compound, symmetry, theory, result
LaNi, Cmcm, r2SCAN, shear modulus 13.0 GPa; Young's modulus 36.1 GPa; Poisson ratio 0.39; density 7.21 g/cm³; hydrostatic bulk modulus 51.7 GPa; universal anisotropy index 1.7
Ag2HfTe3, C2/m, r2SCAN+rVV10, energy above hull 23 meV/atom; cohesive energy 3.93 eV/atom; density 7.82 g/cm³; formation energy with spin-orbit coupling -0.502 eV/atom
tetragonal Ca₂CuSn, P4/mmm, r2SCAN, interband ε2 (3 eV) 8.7; interband ε2 (5 eV) 4.7
cubic ScCoCuIn, F4̄3m, r2SCAN, plasma frequency 3.66 eV; rms Fermi velocity 4.46 ×10⁵ m/s; resistivity times mean free path 17.6 ×10⁻¹⁶ Ω m²
ZnInSbF6, P3, r2SCAN+rVV10 shifted to the HSE06 gap, onset of direct absorption at 1 per μm 3.74 eV; calculated onset above band gap 0.17 eV; onset of direct absorption at 10 per μm 4.06 eV; direct absorption at 589 nm 0.00 per μm; efficiency of an ideal solar cell 0.5 μm thick by direct absorption 0.4 %
Ga3AlN4, Pm, r2SCAN, mean Bader charge (Ga) 1.65 e; mean Bader charge (Al) 2.48 e; mean Bader charge (N) -1.86 e
CaAgAu, C2/m, r2SCAN, elastic constant (C44) 22.5 GPa; elastic constant (C55) 25.1 GPa; elastic constant (C66) 15.9 GPa; elastic constant (C15) 7.4 GPa; elastic constant (C25) 20.8 GPa; elastic constant (C35) -0.7 GPa
tetragonal HfPd₆Au₂, P4₂/mnm, r2SCAN, absorption of a small sphere in water (400 to 700 nm) 14 μm²/μm³; absorption of a small sphere in water (700 to 1350 nm) 5.6 μm²/μm³
monoclinic Sr₂YNpS₆, P2₁/c, r2SCAN+rVV10, largest spin moment within a sphere 2.32 μB; best other order less best altermagnet -5.9 meV per magnetic atom
monoclinic HfSbSe₄, C2/m, r2SCAN+rVV10, elastic constant (C11) 34.4 GPa; elastic constant (C12) 16.4 GPa; elastic constant (C13) 24.9 GPa; elastic constant (C22) 98.1 GPa; elastic constant (C23) 23.3 GPa; elastic constant (C33) 85.0 GPa
K3Mg20In14, Pm-3m, r2SCAN, interband ε2 (3 eV) 12; interband ε2 (5 eV) 1.8
rhombohedral Ti₂Ta₂NbC₅, R3m, r2SCAN, mean Bader basin volume (Ti) 8.0 Å³; mean Bader basin volume (Ta) 10.6 Å³; mean Bader basin volume (Nb) 10.7 Å³; mean Bader basin volume (C) 12.0 Å³